Calculations on MoPt in Pmma, orthorhombic ((111)-oriented single crystal, current in the (111) plane at 90° to [1-10], completely diffuse boundary scattering at the surfaces) with r2SCAN + a Boltzmann size-effect model (remark: not checked against measurements; its bulk resistivity comes from a calculation that missed its lab check) yield a resistivity of a 5 nm wide square wire at 295 K of 68.6 μΩ cm, a resistivity of a 10 nm wide square wire at 295 K of 48.8 μΩ cm and a resistivity of a 20 nm wide square wire at 295 K of 38.7 μΩ cm.
Calculations on a C atom (bonded to 3 H and Al, and to Mo of the surface; one of 3 alike) of intact adsorbed AlMe3 on clean Mo(110) (adsorption density 0.89 nm⁻²) with RPBE ΔSCF on r2SCAN+rVV10 geometries (remark: not checked against measurements; at best metastable, as a reacted form is lower) yield a vacuum-referenced C 1s BE shift (adsorbate-free substrate's work function added) from the vapor-phase AlMe3 value for C with bonds to 3 H and Al of -1.49 eV.
Calculations on a surface O atom (bonded to H and 5 Mg; donating an H bond to Cl; 0.1 Å above the adsorbate-free surface's top heavy atom) beside reacted HCl (split into Cl (on Mg) and H (on O)) on bare (100) face of MgO (adsorption density 0.71 nm⁻²) with r2SCAN on r2SCAN+rVV10 geometries (remark: other products may be lower) yield a ground-state Bader charge of O of -1.58 e and a QTAIM charge of O in the presence of the core hole, including the hole's charge of -0.96 e.
Calculations on ferroelectric orthorhombic (Pca2_1) HfO2(111) sandwiched between short-circuited Si-terminated NiSi2(111) electrodes (6 cation layers thick, fluorite-type NiSi2 strained to match the film, abrupt interfaces, single domain, polarization relative to cubic fluorite) with LDA on r2SCAN+rVV10 geometries (remark: the same calculation in r2SCAN+rVV10 missed its lab check; the electrode is strained by up to 6.5%; includes any change in the interface's bonding) yield a Φn(P away from electrode) − Φn(P toward electrode) of -0.42 eV.
With r2SCAN+rVV10, we obtain for an α-PbO2-type TiO2 supercell (8 formula units) containing 2 B on the Ti sublattice and 1 oxygen vacancy (most stable configuration found, fully relaxed cell, P1 symmetry) (remark: not checked against measurements; the α-PbO2-type cell is probably only metastable; the α-PbO2-type cell is partly reconstructed; the α-PbO2-type cell's phonons weren't tested) a smallest unit cell dimension of 4.526 angstrom, a middle value of the three lattice constants of 4.853 angstrom, a maximum lattice parameter of 5.519 angstrom, a volume per f.u. of 30.21 Å3 and a maximum displacement from an ideal lattice site of 1.82 angstrom.
Calculations on RuSi(110) (CsCl type, Ru/Si-terminated): cyclo[C(CHCH2)CHCHCHCH]* → cyclo[C(CCH2)CHCHCHCH]* + H* with rev-vdW-DF2 (remark: the barrier may be too low, as DFT didn't follow the whole path) yield a breaking C-H bond distance at the TS of 1.74 angstrom, a ν‡ (magnitude of the imaginary frequency, fixed slab) of 650 1/cm, a Q_ads^TS (Bader, net) of -0.81 e and a zero-point energy contribution to the forward activation barrier of -0.19 eV.
With transition-state theory on HSE06-D3(BJ)//r2SCAN+rVV10, we obtain for the reaction Ge2H6(g) + H* → GeH3* + GeH4(g) (exchange with a surface group; the molecule's Ge atom gives one of its own H atoms to the leaving group, and takes the surface's) at a surface Si atom on hydrogen-covered silicon (001)-2×1 surface with a single subsurface carbon atom immediately under the reacting site (A = 2.36 nm² per surface cell) (remark: not checked against measurements) a lg(k/s⁻¹), adsorbed state → TS, at 800 °C of 6.2 and a lg(k/s⁻¹), adsorbed state → TS, at 1000 °C of 7.4.
Calculations on the complex formation step C7H6N2 + [In(H2O)6]³⁺ ⇌ [In(C7H6N2)(H2O)5]³⁺ + H2O in aqueous medium (ligand, in any protonation state: benzimidazole) with PBE0-D3(BJ)/SMD//B3LYP-D4 with 12 explicit outer waters (remark: the same calculation in ωB97M-V/SMD missed its lab check; the method's mean absolute error on like measurements is 2.2 log units) yield a log10 of the complex formation constant at 25 °C of 3.5.
With DFT (LDA), we obtain for P42/nmc tetragonal ZrO2, Gd on 6.25% of cation sites, compensating O vacancies on 1.56% of O sites (coherent with the (001) plane of the polar phase at -3% biaxial strain, in its own most stable orientation, one SQS supercell (Zr30Gd2O63)) (remark: the same calculation in r2SCAN+rVV10 missed its lab check) a mean static relative permittivity at constant strain of 30.9, an out-of-plane static k value at fixed strain (4-fold axis perpendicular to the film plane) of 23.0, a smallest principal component of the clamped static dielectric tensor of 23.0, an intermediate principal low-frequency dielectric constant at constant strain, ionic plus electronic of 34.4 and a largest principal static relative permittivity ε^S of 35.4.
Calculations on zinc blende Al0.75Sc0.25N in which O replaces 12.5% of the anions and 4.17% of the cation sites are vacant for charge compensation (zero pressure, one Al34Sc12N42O6 SQS) with HSE06 on r2SCAN+rVV10 geometries (remark: not checked against measurements) yield an energy referenced to the wurtzite polymorph of 117.1 meV per formula unit.
Calculations on the gas-phase dissociative electron attachment e⁻ + SiMe3(nBu) → SiMe3 + nBu⁻ with B2GP-PLYP-D3(BJ)//ωB97X-D3(BJ) (remark: not checked against measurements) yield a 0 K thermochemical limit for the reaction of 3.85 eV.
Calculations on an In atom (neighbours O at 2.03, 2.12 and 2.16 Å; H at 1.71 Å; nearest metal Zn at 3.03 Å; 1.71 Å from the defect) at an O vacancy holding two H (charge +2; as one H on metal and a hydroxyl; the missing O was bonded to 2 In and 1 Zn; nearest metals In at 2.0 Å, Zn at 2.5 Å, Zn at 2.8 Å, Zn at 3.7 Å and Ga at 4.0 Å) in amorphous InGaZnO4 of low density (4.75 g/cm³) with HSE06 on r2SCAN geometries (remark: such values missed their lab check, which had only other elements; a learned potential made the glass; includes a lasting rearrangement of the glass) yield a ¹¹⁵In NQCC (C_Q) of -495 MHz and an asymmetry ηQ of the quadrupole coupling tensor of 0.08.
With r2SCAN+rVV10, we obtain for the reaction GeH2(g) + Cl* → GeH2Cl* (insertion in a surface bond) at a surface Si atom that is rebonded to a step on Cl-covered Si(001)-2×1 with rebonded SB steps (4.73 nm² cell) (remark: not checked against measurements) an energy barrier measured from the adsorbed state of 1.20 eV, an apparent activation energy (TS relative to the separated reactants) of -0.11 eV and a reverse barrier of 1.91 eV.
Calculations on electron-impact cracking of Pt(CO)3(NH3) gas to Pt(CO)2(NH3)⁺ + CO + 2e⁻ with PBE0-D3(BJ)//ωB97X-D3(BJ) (remark: not checked against measurements) yield a 0 K thermochemical limit for the reaction of 8.27 eV.
Calculations on Ir on W's site in 2H-WS2 in P63/mmc (in the growth that favours it most, with chemical potentials relative to the elements of -0.39 eV for Ir and -1.54 eV for W) with r2SCAN+rVV10 with HSE06 band edges (remark: a lower state may be missing; not checked against measurements) yield a defect formation energy of the -2 charge state for EF at the valence band edge of 5.48 eV.
With transition-state theory on CCSD(T)//PBE0-D3(BJ), we obtain for the gas-phase reaction WHCl3 → WCl2 + HCl (remark: not checked against measurements; the products need a change of spin) a log10[k∞(200 °C)/s⁻¹] of -18.9, a log10[k∞(300 °C)/s⁻¹] of -13.1 and a log10[k∞(400 °C)/s⁻¹] of -9.0.
Calculations on randomly placed Mo atoms on Ta sites in TaC in Fm-3m (2.9 per 100 lattice sites, or 6% of the Ta sites) with DFT-PBEsol yield a ρ of 14.3 g/cm^3 and a volume change relative to the perfect crystal with the same number of lattice sites (uncertainty at least 0.5 percentage points) of -0.3 %.
Calculations on perovskite SrTiO3 with 1 Ti vacancy and 2 O vacancies in 8 formula units (lowest arrangement found, stress-free, space group P1, pseudocubic axes a ≤ b ≤ c, single domain at 0 K and fixed strain) with DFT (LDA) (remark: the same calculation in r2SCAN+rVV10 missed its lab check; the cell is polar, so this may be a frozen ferroelectric's response; omits the quantum motion that keeps real SrTiO3 non-polar) yield a ΔD/(ε0 ΔE) along a between E = ±1 MV/cm of 85.1, an induced polarization P_ind (1 MV/cm, E ∥ a, stiffer sense) of 7.14 μC/cm², a stored energy density at 1 MV/cm along a (stiffer field polarity) of 3.39 J/cm³, an induced polarization along the a axis at 1 MV/cm for the softer field polarity of 7.75 μC/cm² and a Wst (1 MV/cm, E ∥ a, softer sense) of 3.76 J/cm³.
With CCSD(T)//ωB97X-D3(BJ), we obtain for gaseous SeHEt (name: ethylhydridoselenium) a vertical ionization energy of 8.88 eV.
With transition-state theory on ωB97M-V//PBE0-D3(BJ), we obtain for the gas-phase reaction Te(NEtMe)2 → TeH(NEtMe) + MeN=CHMe (remark: not checked against measurements; unsure, as CCSD(T) disagrees) a log10[k∞(200 °C)/s⁻¹] of -9.9, a log10[k∞(300 °C)/s⁻¹] of -5.7 and a log10[k∞(400 °C)/s⁻¹] of -2.8.
With PBE0-D3(BJ)//ωB97X-D3(BJ), we obtain for the gas-phase ion-pair formation e⁻ + Nb(NtBu)Br2 → NbBr2⁻ + NtBu⁺ (rearranged) + e⁻ (remark: not checked against measurements; a ground state's spin is unsure) a 0 K thermochemical limit for the reaction of 9.49 eV.
With DFT-r2SCAN, we obtain for cobalt at the coincidence interface of rhodium (111) with silicon-terminated 3C-SiC(111) (one impurity atom per 0.75 nm², near-coincidence match of 4:3 surface cells, in-plane rotation 30°, misfit accommodated by straining SiC 0.7% and 0.7%) (remark: this method missed its lab check; an idealized interface, with no sites tried inside the SiC; may not be fully relaxed; the conductor would break within itself first; includes a transfer of charge that parted faces wouldn't have) a Rice-Wang change in work of separation per solute atom, solute on the SiC fracture surface (negative if embrittling) of 0.46 eV and a change in ideal work of separation per unit area on solute segregation, solute remaining on the SiC surface of 0.10 J/m^2.
With DFT-PBEsol, we obtain for Be-substituted rocksalt MgO (2 Be_Mg per 16-f.u. cell) (one quasi-random cell, (111) film clamped to the lattice of VN, space group P1, pseudocubic axes a ≤ b ≤ c, single domain at 0 K and fixed strain) (remark: not checked against measurements; r2SCAN+rVV10 misses the rise in permittivity seen in real (Be,Mg)O films) an effective out-of-plane k value over ±1 MV/cm of 9.97, an induced out-of-plane polarisation at a field of 1 MV/cm, in the stiffer sense of 0.79 μC/cm² and an ESD (1 MV/cm, field normal to film, stiffer sense) of 0.40 J/cm³.
With rev-vdW-DF2//r2SCAN+rVV10, we obtain for the reaction Mo(C6H6)2 → Mo(C6H6)* + C6H6 on a-HfO2 with an OH site density of 6.7 sites/nm² (A = 1.19 nm² per cell) (remark: r2SCAN+rVV10 missed its lab check on barriers; a lower path may exist; a structure isn't fully relaxed; one patch of a glass that a learned potential made; the saddle covers only part of the step; the saddle may be that of another motion) an apparent barrier (transition state vs. separated reactants) of 0.66 eV.